First-principles data

Formula, System, Theory, Remark, Result
single gas-phase pair of neutral Ni and Cd atoms, lowest-energy spin-unrestricted solution found, scalar-relativistic r2SCAN, -, net number of unpaired spins at a separation of 0.35 Å 2; net number of unpaired spins at a separation of 0.4 Å 2; net number of unpaired spins at a separation of 0.5 Å 0.00; net number of unpaired spins at a separation of 0.6 Å 0.00; net number of unpaired spins at a separation of 0.7 Å 0.00; net number of unpaired spins at a separation of 0.8 Å 0.00
single gas-phase pair of neutral Cs and Os atoms, lowest-energy spin-unrestricted solution found, scalar-relativistic r2SCAN, -, net number of unpaired spins at a separation of 2.6 Å 3
single gas-phase pair of neutral Ar and Co atoms, lowest-energy spin-unrestricted solution found, scalar-relativistic r2SCAN, -, net number of unpaired spins at a separation of 1.1 Å 1; net number of unpaired spins at a separation of 1.2 Å 1; net number of unpaired spins at a separation of 1.3 Å 1; net number of unpaired spins at a separation of 1.4 Å 1; net number of unpaired spins at a separation of 1.5 Å 1; net number of unpaired spins at a separation of 1.6 Å 1
single gas-phase pair of neutral Nb and Lu atoms, lowest-energy spin-unrestricted solution found, scalar-relativistic ωB97M-V, unlike r2SCAN's, net number of unpaired spins at a separation of 1.4 Å 2; net number of unpaired spins at a separation of 1.5 Å 2; net number of unpaired spins at a separation of 1.6 Å 2; net number of unpaired spins at a separation of 1.8 Å 2
single gas-phase pair of neutral Ti and Lu atoms, lowest-energy spin-unrestricted solution found, scalar-relativistic r2SCAN, -, net number of unpaired spins at a separation of 0.7 Å 1; net number of unpaired spins at a separation of 0.8 Å 3; net number of unpaired spins at a separation of 0.9 Å 1; net number of unpaired spins at a separation of 1 Å 1; net number of unpaired spins at a separation of 1.1 Å 3; net number of unpaired spins at a separation of 1.2 Å 3
an isolated pair of neutral Tc and Cd atoms, "lowest electronic state found, spin-unrestricted", scalar-relativistic CCSD(T), unlike r2SCAN's, net number of unpaired spins at a separation of 1.3 Å 1; net number of unpaired spins at a separation of 1.6 Å 1
an isolated pair of neutral Ar and Y atoms, "lowest electronic state found, spin-unrestricted", scalar-relativistic r2SCAN, -, net number of unpaired spins at a separation of 0.6 Å 1; net number of unpaired spins at a separation of 0.7 Å 1; net number of unpaired spins at a separation of 0.8 Å 1; net number of unpaired spins at a separation of 0.9 Å 1; net number of unpaired spins at a separation of 1 Å 5; net number of unpaired spins at a separation of 1.1 Å 3
single gas-phase pair of neutral Ar and Cr atoms, lowest-energy spin-unrestricted solution found, scalar-relativistic r2SCAN, -, net number of unpaired spins at a separation of 0.2 Å 0.00; net number of unpaired spins at a separation of 0.25 Å 2; net number of unpaired spins at a separation of 0.3 Å 2; net number of unpaired spins at a separation of 0.35 Å 2; net number of unpaired spins at a separation of 0.4 Å 0.00; net number of unpaired spins at a separation of 0.45 Å 0.00
single gas-phase pair of neutral Tc and Ta atoms, lowest-energy spin-unrestricted solution found, scalar-relativistic r2SCAN, "spin-contaminated, so the true ground state's may differ", net number of unpaired spins at a separation of 0.8 Å 0.00; net number of unpaired spins at a separation of 0.9 Å 0.00; net number of unpaired spins at a separation of 1 Å 0.00; net number of unpaired spins at a separation of 1.1 Å 0.00; net number of unpaired spins at a separation of 1.2 Å 0.00; net number of unpaired spins at a separation of 1.3 Å 0.00
single gas-phase pair of neutral Ne and P atoms, lowest-energy spin-unrestricted solution found, scalar-relativistic r2SCAN, -, net number of unpaired spins at a separation of 2.4 Å 3; net number of unpaired spins at a separation of 2.6 Å 3; net number of unpaired spins at a separation of 2.8 Å 3; net number of unpaired spins at a separation of 3 Å 3
single gas-phase pair of neutral I and W atoms, lowest-energy spin-unrestricted solution found, scalar-relativistic Hartree-Fock, unlike r2SCAN's, net number of unpaired spins at a separation of 1.5 Å 5; net number of unpaired spins at a separation of 1.6 Å 5
single gas-phase pair of neutral N and La atoms, lowest-energy spin-unrestricted solution found, scalar-relativistic r2SCAN, -, net number of unpaired spins at a separation of 0.2 Å 2; net number of unpaired spins at a separation of 0.25 Å 2; net number of unpaired spins at a separation of 0.3 Å 2; net number of unpaired spins at a separation of 0.35 Å 2; net number of unpaired spins at a separation of 0.4 Å 2; net number of unpaired spins at a separation of 0.5 Å 2